an O vacancy with added 2 H near the interface of amorphous HfO2 on amorphous Al2O3, 0.1 Å into the amorphous Al2O3 from interface 1 | HSE06 (remark: one site in one model; not checked against measurements) | binding energy (positive if bound) relative to 2 separate atoms of interstitial H 5.8 Å into the amorphous HfO2 (Fermi level at the CBM of amorphous HfO2) -0.69 eV